Computed values

r²SCAN gives CaPb2Se3 (I4/mmm, No. 139) a computed E_gap of 1.25 eV. PET-OMat-S (machine-learned potential) predicts that V7W5 (Cmmm, No. 65) has a Voigt–Reuss–Hill shear modulus of 52.43 GPa, a VRH Young's modulus of 145.7 GPa, an isotropic Poisson ratio (VRH) of 0.389, a polycrystalline longitudinal sound velocity of 4.886 km/s, a vt (polycrystal) of 2.081 km/s and an elastic-constant Debye temperature TD of 286.7 K. vdW-DF-C09 predicts that MoRu3Co2 (P-6m2, No. 187) has a DOS near EF (about ±0.2 eV) of 1.131 states/eV per atom, a spin polarisation in the vicinity of the Fermi level of 1.72 % and a highest spin magnetic moment among all atomic sites of 0.943 μ_B. rev-vdW-DF2 gives Ta2SiSeTe (P3m1, No. 156) a mean atomic volume of 21.7 Å^3/atom. r²SCAN predicts that ordered Pb3HgTe0.5S0.5Se3 (I4mm, No. 107) has a DOS near EF (about ±0.4 eV) of 0.209 states/eV per atom. HLE17 gives copper(II) tantalate (CuTa2O6) (P-421m, No. 113) a highest spin magnetic moment among all atomic sites of 0.614 μ_B. PBEsol gives ordered In0.8Al0.2P0.6Sb0.4 (Imm2, No. 44) (at 4 GPa) a mean atomic volume of 26.1 Å^3/atom. PBEsol gives ZnMn2CrO6 (R3, No. 146) ((0001) in-plane biaxial strain of +1.5%, no out-of-plane cell relaxation) a computed E_gap of 0.00 eV.